{"formula": "Nb2WSe6", "sg": "C2/m", "xc": "r2SCAN+rVV10", "states at Fermi level with spin-orbit coupling [per eV per atom]": 0.30}
{"formula": "MnFe₂", "sg": "Cmcm", "xc": "r2SCAN meta-GGA", "unscreened plasma energy of free electrons [eV]": 5.96, "least unscreened plasma energy over polarisations [eV]": 5.58, "lowest plasmon [eV]": 15.11, "plasmonic quality −ε1/ε2 at 633 nm": 0.07, "sunlight absorbed by an opaque piece [%]": 39, "daylight through a 10 nm film [%]": 26}
{"formula": "Ni₄GaSn", "sg": "Pmc2₁", "xc": "r2SCAN meta-GGA", "field gradient Vzz (Ga) [×10²¹ V/m²]": 5.58, "field gradient's asymmetry (Ga)": 0.24, "quadrupole coupling size (Ga) [MHz]": 23.1, "highest NQR line (Ga) [MHz]": 11.7, "field gradient Vzz (Sn) [×10²¹ V/m²]": 6.70, "field gradient's asymmetry (Sn)": 0.04}
{"formula": "HfIn₃", "sg": "I4/mmm", "xc": "r2SCAN meta-GGA", "states at the Fermi level per eV per atom of its element (Hf 5d)": 0.71, "states at the Fermi level per eV per atom of its element (In 5s)": 0.018, "states at the Fermi level per eV per atom of its element (In 5p)": 0.13}
{"formula": "Nb₂Pd₅Pt₅", "sg": "C2/m", "xc": "r2SCAN meta-GGA", "states at the Fermi level per eV per atom of its element (Nb 4d)": 0.57, "states at the Fermi level per eV per atom of its element (Pd 4d)": 0.35, "states at the Fermi level per eV per atom of its element (Pt 5d)": 0.40}
{"formula": "Ag6TaNbS8", "sg": "P-4m2", "xc": "r2SCAN+rVV10", "bulk over shear modulus": 2.39, "longitudinal sound speed [km/s]": 3.01, "transverse sound speed [km/s]": 1.56, "mean sound speed [km/s]": 1.75, "Debye temperature [K]": 173, "minimum lattice thermal conductivity [W/(m K)]": 0.38}
{"formula": "Ba₂ZnB₂S₆", "sg": "C2/m", "xc": "r2SCAN meta-GGA", "volume [Å³/atom]": 22.6}
{"formula": "Rb₂Y₂Te₃S", "sg": "P3m1", "xc": "r2SCAN+rVV10", "volume [Å³/atom]": 34.1}
{"formula": "SrCuP₂O₇", "sg": "P2₁/c", "xc": "r2SCAN shifted to the HSE06 gap", "refractive index at 589 nm (nearly perpendicular to the bc plane)": 1.63, "refractive index at 589 nm (along b)": 1.68, "refractive index at 589 nm (at 8° from c)": 1.68}
{"formula": "YAgSe₂", "sg": "Cm", "xc": "r2SCAN meta-GGA", "electrons per atom (filled shells, Ag 4d)": 9.9, "band centre from the valence band top (filled shells, Ag 4d) [eV]": -3.86, "electrons per atom (filled shells, Y 4d)": 1.8, "electrons per atom (filled shells, Se 4p)": 4.8, "band centre from the valence band top (filled shells, Se 4p) [eV]": -3.05}
{"formula": "Tl2CeF6", "sg": "Immm", "xc": "r2SCAN meta-GGA", "mean electron effective mass [m_e]": 24.00}
{"formula": "TiIr₄Ga₃", "sg": "Pmma", "xc": "r2SCAN meta-GGA", "states at the Fermi level per eV per atom of its element (Ti 3d)": 0.32, "states at the Fermi level per eV per atom of its element (Ir 5d)": 0.54, "states at the Fermi level per eV per atom of its element (Ga 4s)": 0.037, "states at the Fermi level per eV per atom of its element (Ga 4p)": 0.12}